Simulation summary

With r²SCAN+rVV10, we obtain for a cluster of 4 Nb atoms on pristine, unpassivated wurtzite ZnO(10-10) (most stable 3D or vertical isomer) a shortest Nb-Nb distance in the cluster of 2.39 Å, a closest contact with a surface O atom of 2.14 Å, a total Bader charge of the cluster of 1.82 e, a total Hirshfeld spin moment of the cluster of 1.2 μB and a cluster–substrate binding energy excluding the relaxation of the detached cluster (positive = bound) of 7.29 eV.

Calculations on a 3-atom Nb cluster on TiN(111), with a full layer of O in the places of the next N (lowest heaped or upright form) with r²SCAN+rVV10 (remark: an idealized termination) yield a shortest Nb-Nb distance in the cluster of 2.54 Å, a closest contact with a surface O atom of 2.01 Å, a total Bader charge of the cluster of 2.30 e, a total Hirshfeld spin moment of the cluster of 2.3 μB and a cluster–substrate binding energy excluding the relaxation of the detached cluster (positive = bound) of 6.91 eV.

Calculations on a 3-atom Nb cluster on α-cristobalite SiO2(101) with 2.4 OSiMe3 and 2.4 OH per nm² (lowest flat-lying form) with r²SCAN+rVV10 (remark: may include a change of the surface itself; an atom lies within the surface) yield a shortest Nb-Nb distance in the cluster of 2.40 Å, a closest contact with a surface H atom of 2.03 Å, a total Bader charge of the cluster of 1.25 e, a total Hirshfeld spin moment of the cluster of 0.8 μB and a cluster–substrate binding energy excluding the relaxation of the detached cluster (positive = bound) of 2.24 eV.

Calculations on a 6-atom Nb cluster on bare θ-TaN(0001), ending in Ta (lowest heaped or upright form) with DFT (PBEsol) yield a shortest Nb-Nb distance in the cluster of 2.41 Å, a closest contact with a surface Ta atom of 2.55 Å, a total Bader charge of the cluster of -0.11 e, a total Hirshfeld spin moment of the cluster of 0.0 μB and a cluster–substrate binding energy excluding the relaxation of the detached cluster (positive = bound) of 20.97 eV.